DFT results

Task: estimate the transition-state theory on rev-vdW-DF2//r2SCAN+rVV10 result for the reaction [C6H6N]* + MoO2Cl2 → Cl* + [C6H6N]MoO2Cl at a full inhibitor layer of aniline (bound by aniline + OH* → C6H6N* + H2O; 2.7 per nm²) on native oxide of molybdenum, modeled as amorphous MoO3 with 4.1 OH per nm² (A = 1.46 nm², P = 10 Pa) (remark: not checked against measurements; an unconfirmed saddle; one patch of a glass that a learned potential made; with estimated vibrations).
Answer: log10 of net reaction events per site per second at 250 °C, disregarding competing reactions -6.6, log10 of net reaction events per site per second at 400 °C, disregarding competing reactions -5.3 and log10 of net reaction events per site per second at 550 °C, disregarding competing reactions -4.5

Task: estimate the r2SCAN+rVV10 result for the reaction SiH4(g) → SiH3* + H* (dissociative adsorption) at the two atoms of one dimer (bare Si and bare Si) on clean Si0.5Ge0.5(001)-(2×1) (2.46 nm² supercell) (remark: this method missed its lab check on barriers; one random arrangement of the alloy).
Answer: activation barrier relative to the adsorbed state 0.40 eV, apparent barrier referenced to separated reactants -0.12 eV, energy barrier of the reverse step 2.09 eV and maximum uphill energy along the reaction pathway, from any state to any later one 0.40 eV